First-principles data

When N at the O position (NO) (next to 2 Te) in orthorhombic CaTeO4 (No. 60) (1 in 32) is calculated with rev-vdW-DF2, the total magnetization of the cell is 1.004 μB and the highest spin moment of any atom is 0.541 μB.
When cubic Ti6InGaSe (No. 216) is calculated with MACE-MPA-0+D3(BJ) (machine-learned potential), the shear sound speed (polycrystalline) is 2.465 km/s and the θD^el is 318.0 K.
We ran HSE06 on a thin film exposing the (110) face of Nb5Pd4As4 (about 7 Å thick) and found that its electronic density of states near the Fermi level (within about 0.2 eV) is 0.326 states/eV per atom.
When rhombohedral CaTaN2(10-10) surface (No. 166) (9.1 Å film) is calculated with LDA, the workfunction is 3.36 eV.